Computed values

crystal; system; theory; minimum Co–C bond length [Å]; largest bonded Co–C distance [Å]; z coordinate relative to the highest non-hydrogen atom of the slab without adsorbate [Å]
pristine MgO(100); Co atom (bonded to 7 C) of intact adsorbed CoCp(CO)2, surface concentration Γ = 0.71 nm⁻²; r2SCAN+rVV10; 1.71; 2.09; 3.4